With r2SCAN, we obtain for Ta₃S₅ [P1, No. 1] a K/G of 1.43, a longitudinal sound velocity of 4.86 km s⁻¹, a transverse acoustic velocity of 2.93 km s⁻¹, a mean sound speed of 3.24 km s⁻¹, a θD of 367 K and a theoretical minimum κL of 0.86 W m-1 K-1.